1. C₁₂H₃₂N₂Se₉ [C2]: rVV10 cell volume per atom 12.8 A^3/atom
2. NbCo₄Al₃ [P4/mmm]: DFT-HSE06 cell volume per atom 11.7 A^3/atom